DFT results

Compound, Symmetry, Case, Theory, Remark, Result
O1-NiO2, P-3m1, "Zn substituting for Ni, 16.7% Zn", RS-DDH, doubtful, calculated largest gap near E_F 0.787 eV
Al7InP6As2, "Cm, no. 8", "point defect S_As (site 1 of 2), site fraction 1/4", HSE06 hybrid DFT, -, calculated largest gap near E_F 1.763 eV; calculated gap between the highest occupied and lowest unoccupied levels 0.000 eV
MgLiCsS2, "C2/m, no. 12", "point defect V_Mg^×, calculated in a cell of 30 atoms", DSH, -, calculated largest gap near E_F 2.998 eV; cell spin magnetic moment 2 μB; max. atomic spin moment m_s 0.491 μB
perovskite zinc metagermanate, "Pnma, no. 62", "point defect Te_Zn, site fraction 1/8", HSE06 hybrid DFT, -, calculated largest gap near E_F 2.827 eV; calculated gap between the highest occupied and lowest unoccupied levels 2.827 eV